DFT results

PBEsol on rescaled r2SCAN geometries predicts that one S atom captured by the Ti monovacancy in titanium monoaluminide in P4/mmm (4 Ti and 8 Al around the sulfur atom) (remark: not checked against measurements; run without spin, though r2SCAN would give the crystal moments) has a vacancy trapping energy of interstitial sulfur neglecting zero-point energy (positive when trapping is favorable) of 2.24 eV and a S–vacancy binding energy (relative to interstitial S, positive for attraction, with r2SCAN ZPE correction) of 2.28 eV.
scalar-relativistic r2SCAN gives a two-atom system of uncharged Cu and Y in free space (sign convention: + for a positive Y end, state: lowest found) a dipole moment at a separation of 2 Å of 2.18 D and a dipole moment at a separation of 2.2 Å of 0.81 D.
r2SCAN+rVV10//rev-vdW-DF2 predicts that the reaction CoCl₂* + SiI₃* → CoCl* + SiClI₃* on the Co/Si-terminated CoSi(100) surface (remark: the same calculation in rev-vdW-DF2 missed its lab check; the energy of spin polarization is rev-vdW-DF2's; only an estimate, as no saddle converged; the slab's lower magnetic state isn't used; further bonds break past the saddle; the top lies below the separated reactants or products) has an activation barrier from reactants adsorbed at infinite separation of 0.75 eV.
BEEF-vdW on rescaled rev-vdW-DF2 geometries gives a subsurface C interstitial at the Mo(321) stepped surface (C coverage of 1.8 atoms/nm², most favorable site 2.15 to 4.3 Å beneath the surface) (remark: the same calculation in rev-vdW-DF2 missed its lab check on pure metals) an energy of absorption of carbon with respect to gaseous CH₄ minus 2 H₂ (negative when exothermic) of 2.36 eV and an energy relative to adsorbed C of 1.27 eV.